Simulation summary

Q: What does hybrid DFT (HSE06) give for C on O's site next to Mg on Hf's site in monoclinic HfO2 in P21/c (charge 0, spin 1, on the O site with 3 Hf at a mean 2.08 Å, about C1 symmetry, nucleus: O with 3 Hf at 2.13 to 2.18 Å and 1 Mg at 2.29 Å, 2.68 Å from the atom with the most spin) (remark: the ground state is unsure)?
A: The smallest-magnitude principal value of the ¹⁷O hyperfine tensor is -8.35 MHz, the oxygen-17 hyperfine interaction tensor eigenvalue with the middle absolute value is -8.89 MHz, the oxygen-17 hyperfine interaction tensor eigenvalue farthest from zero is -16.7 MHz and the core-polarization contribution to the ¹⁷O isotropic hyperfine coupling constant is 2.09 MHz.